{"compound": "substitutional Co on Si sites at the (114)[1-10] symmetric tilt grain boundary of C11b-MoSi2", "system": "substituting for Si 2.6 Å from the boundary plane, one solute atom per 0.81 nm²", "method": "r2SCAN meta-GGA", "remark": "not checked against measurements", "segregation energy relative to a substitutional site in bulk MoSi2 (negative = favorable segregation) [eV]": -0.86}
{"compound": "Sb substituting for Si at the coincidence interface of tetragonal MoSi2(110) with Ti-terminated TiN(111)", "system": "one solute atom per 0.71 nm², matched at 4:9 surface cells, rotated by 0.1°, TiN strained by 0.9% and 0.6%", "method": "r2SCAN meta-GGA", "remark": "not checked against measurements; an idealized interface, with no sites tried inside the TiN", "energy change on moving the solute from a substitutional site in bulk MoSi2 to the most stable segregation site [eV]": -0.50}